Computed values

monoclinic MoOCl₃ [P2₁/c, no. 14] was studied in r²SCAN+rVV10, where its magnetic moment per atom equals 0.00 μB/atom.
Within r²SCAN+U, trigonal NaSrFeF₆ [P3̄1c, no. 163] is found to have a ρ of 3.48 g/cm3 and a decomposition energy (negative if stable) of 9 meV per atom.
Within HSE06, rhombohedral Ba₂SrMoO₆ [R3̄, no. 148] is found to have a magnetic moment per atom of 0.00 μB/atom.
Within HSEsol, rhombohedral LiSbBr₆ [R3̄, no. 148] is found to have a magnetic moment per atom of 0.00 μB/atom.